Task: estimate the HSE06, with r²SCAN's spin-orbit correction result for SrAu2Se2 [I41/amd].
Answer: calculated band gap in the cell 2.06 eV

Task: estimate the HSE06, with r²SCAN's spin-orbit correction result for ordered InSb₀.₅P₀.₅ [No. 122].
Answer: calculated band gap in the cell 0.66 eV

Task: estimate the HSE06, with r²SCAN's spin-orbit correction result for Mg₂Cd₂Te₃Se [No. 5].
Answer: calculated band gap in the cell 2.12 eV

Task: estimate the HSE06, with r²SCAN's spin-orbit correction result for chalcopyrite BeSiAs₂ [No. 122].
Answer: calculated band gap in the cell 1.56 eV

Q: What does HSE06, with r²SCAN's spin-orbit correction give for bismuthinite (Bi2S3) [Pnma] (light: 520, lifetime: 1, gap: HSE06, bands: semilocal)?
A: The calculated band gap in the cell is 1.49 eV.
Experiment gives Bi2S3 (Pnma) a band gap of 1.3 eV (orthorhombic).

Q: What does G₀W₀@r²SCAN, with r²SCAN's spin-orbit correction give for chalcopyrite cadmium tin phosphide [No. 122] (light: sun, lifetime: 1, gap: G0W0, bands: semilocal)?
A: The calculated band gap in the cell is 1.13 eV.
Measurements on CdSnP2 (I-42d) find a band gap of 1.17 eV (chalcopyrite, direct, lowest interband transition A).

Task: estimate the HSE06, with r²SCAN's spin-orbit correction result for copper indium tin selenide (CuInSnSe₄) [No. 82].
Answer: calculated band gap in the cell 1.20 eV
Measurements on CuInSnSe4 (tetragonal) find a band gap of 0.71 eV.

Task: estimate the HSE06, with r²SCAN's spin-orbit correction result for ordered Mg₀.₂Cd₀.₈S [No. 82].
Answer: calculated band gap in the cell 2.53 eV

Q: What does G₀W₀@r²SCAN, with r²SCAN's spin-orbit correction give for ScRhTe [F-43m] (light: 520, lifetime: 1, gap: G0W0, bands: semilocal)?
A: The calculated band gap in the cell is 0.71 eV.

Task: estimate the HSE06, with r²SCAN's spin-orbit correction and a shift set by hand result for rubidium trisulfide [No. 36] (light: sun, lifetime: 1, gap: HSE06, bands: semilocal, shift: 0.31) (remark: with an input set by hand).
Answer: calculated band gap in the cell 2.70 eV

Q: What does HSE06, with r²SCAN's spin-orbit correction give for sulvanite-type copper niobium sulfide?
A: The calculated band gap in the cell is 2.57 eV.

Task: estimate the HSE06, with r²SCAN's spin-orbit correction result for Ba₃Si₂As₄ [No. 15].
Answer: calculated band gap in the cell 1.35 eV

Q: What does HSE06, with r²SCAN's spin-orbit correction give for cesium tetrathiomolybdate [No. 62]?
A: The calculated band gap in the cell is 2.55 eV.

Task: estimate the G₀W₀@r²SCAN, with r²SCAN's spin-orbit correction result for ordered Mg₀.₅Cd₀.₅Se [No. 31] (light: 450, lifetime: 1, gap: G0W0, bands: semilocal).
Answer: calculated band gap in the cell 2.80 eV

Q: What does HSE06, with r²SCAN's spin-orbit correction give for K₂SiAs₂ [No. 72] (light: lamp, lifetime: 1, gap: HSE06, bands: semilocal, electron mobility: 500, hole mobility: 500) (remark: with an input set by hand)?
A: The calculated band gap in the cell is 1.70 eV.

Q: What does G₀W₀@r²SCAN, with r²SCAN's spin-orbit correction give for MgZnTe2 [Pmn21] (light: 450, lifetime: 1, gap: G0W0, bands: semilocal)?
A: The calculated band gap in the cell is 2.93 eV.